Compound & System & Functional & Remark & Incorporation energy of the added N relative to N2 at 0 K, uncorrected [eV] & Defect-induced Bader electron gain of the bottom electrode's own atoms & Defect-induced change in total Bader electron population of the top electrode's host atoms & Bader charge of the added N [e] \\
\hline
short-circuited Pt(111)/wurtzite Al0.67Sc0.33N(0001)/Pt(111) capacitor & 8 cation planes thick, ordered alloy with zigzag chains of the rarer cation, fcc Pt strained to fit the film, abrupt single-domain model, polarized from bottom to top, with one added N atom in the layer of cation plane 2 from the bottom, one per 55 Å², neutral cell & r²SCAN+rVV10 & not checked against measurements & 2.71 & -0.04 & -0.03 & -1.30 \\